a parallel bilayer of PtSe2 on GaSe in AbbA CaB stacking, sites lettered from the bottom, anions in capitals, strained to a common lattice / HSE06 on r2SCAN+rVV10 geometries (remark: not checked against measurements) / calculated Eg: 1.7 eV
hydrogenated a-SiCN containing 21 atom % H (Si₄₆N₃₂C₂₆H₂₈ supercell), one CH4 molecule, site of lowest insertion energy in one supercell, nearest atom of the unperturbed glass 2.46 Å from its center, tightest contact H–H 2.21 Å / rev-vdW-DF2 on r2SCAN+rVV10 geometries (remark: not checked against measurements; the glass is a bond-switching model; for the intact gas, which may also react with the glass) / incorporation energy E_inc (free-gas reference, negative means bound): -0.39 eV
O interstitial in amorphous Ga-Zn-O (Ga:Zn = 5:1), at a site where it rests at charge 0 as a peroxide ion, with O bonded to Ga at 1.84 Å, and O bonded to Ga at 1.87 Å, Ga at 1.93 Å / HSE06 (relaxed in HSE06) (remark: a learned potential made the glass; not checked against measurements, and a related check on crystals missed; one site in one model; a lower form of another sort isn't counted) / E_CBM - E(0/-): 1.30 eV / E_CBM - E(-/2-): 2.06 eV / E(0/-) - E_VBM: 2.13 eV / E(-/2-) - E_VBM: 1.37 eV
InGaZnO₄ (#10), Al-N pair (AlGa–NO), Ga and Zn ordered in rows, charge +2, C1 but nearly Cs symmetry, local vibrational mode: the 2nd highest of 4 found about its light atoms / RPBE at r2SCAN's lattice (remark: its lab check passed, but had no case like this; the defect has a further local mode, which wasn't calculated) / vibrational frequency in the harmonic approximation: 798 cm^-1
methylated amorphous SiO2 (a model of SiOCH), with 2.8 Si-CH3 and 1.4 OH per nm², (benzene)(1,3-cyclohexadiene)ruthenium adsorbed on a full inhibitor layer of acetic acid (bound by AcOH + OH* → C2H3O2* + H2O; 0.7 per nm²), 1.45 nm² cell, gas at 10 Pa / transition-state theory on r2SCAN+rVV10 (remark: not checked against measurements; one patch of a glass that a learned potential made; the slab may have a lower form; with estimated vibrations) / log10 of the fractional coverage of physisorbed or chemisorbed intact molecules in equilibrium with the gas at 250 °C, not counting reactions: -9.0
(2×1) Si(100) with one chlorine atom chemisorbed on each atom of the surface dimers, etch step (*Si)2(*SiCl)SiCl + HF(g) → (*Si)2SiClF + *SiHCl (HF breaking the Si-Si dimer bond), supercell cross-section 1.18 nm² / r2SCAN+rVV10 (remark: its k-points omit Γ, so the gap may be too wide) / HOMO level of the slab before the etch step (E_vac = 0): -6.21 eV / E_LUMO (slab, before reaction, vs. vacuum): -4.71 eV
rock-salt ZrN (Fm-3m), Si on N's site / PBEsol (remark: not checked against measurements) / formation energy change ΔE_form for a -1.5% hydrostatic change in cell volume: 344 meV / formation energy change ΔE_form for a +1.5% hydrostatic change in cell volume: -337 meV / E_f(ε) − E_f(0) for biaxial strain ε = -2% in the (001) plane: 776 meV / E_f(ε) − E_f(0) for biaxial strain ε = +2% in the (001) plane: -692 meV / ΔEf at -1% strain under uniaxial stress along [100]: 158 meV / ΔEf at +1% strain under uniaxial stress along [100]: -149 meV
Al2 cluster on defective freestanding 1L-MoS₂, with 1 of every 16 top-face S atoms missing, putative global minimum, unreacted with the surface / r2SCAN+rVV10 (remark: this method missed its lab check; each separated part has a vacancy of its own; the flat form isn't level) / energy gain per atom on clustering of isolated adatoms (positive if clustering is favourable): 0.13 eV / ΔE for detaching one adatom to infinite separation on the surface: 0.26 eV
Ti(CH3NCH2)(N(CH3)2)Cl2 adsorbed on Si-terminated C54-TiSi2(111) / rev-vdW-DF2 / adsorbate net charge from Bader charge analysis: -1.70 e / ΔΦ_ads at an area of 1.36 nm² per adsorbate: -0.40 eV / ω_max of the adsorbate (harmonic): 3047 cm^-1
H at the Σ5 symmetric tilt grain boundary on the (310) plane with [001] tilt axis in fcc Cu, solute coverage of one atom per 0.81 nm² / PBEsol (remark: only its sign in r2SCAN was checked against measurements) / Rice-Wang change in work of separation per solute atom, solute at its most stable site on either fracture surface (negative if embrittling): -0.43 eV
alpha-Al2O3 (R-3c), C on Al's site next to interstitial O, charge 0, spin 1/2, about C1 symmetry, nucleus: O with 3 Al at 1.82 to 1.88 Å and 1 O at 1.84 Å, with the most spin / HSE06 (remark: this charge is never the stable one) / ¹⁷O principal hyperfine coupling constant (smallest in magnitude): 0.18 MHz / intermediate-magnitude principal value of the ¹⁷O hyperfine tensor: 0.53 MHz / ¹⁷O principal hyperfine coupling constant (largest in magnitude): -306 MHz / core contribution to the ¹⁷O Fermi contact term: 85.8 MHz
pristine ruthenium (0001) substrate, I atom (bonded to 3 Ru of the surface; one of 2 alike) of reacted SiH2I2 (split into Si (on Ru), 2 × H (on Ru) and 2 × I (on Ru)), coverage 0.99 × 10¹⁴ cm⁻² / r2SCAN on r2SCAN+rVV10 geometries (remark: other products may be lower) / Bader charge on I in the ground state: -0.18 e / final-state partial charge on I from Bader analysis, including the charge of the core hole: 0.07 e / Bader electron gain ΔN of the adsorbate in response to core ionization (overestimates the transferred charge): 0.80 / range of initial-state I 3d5/2 core-level shifts among like atoms (max − min): 0.18 eV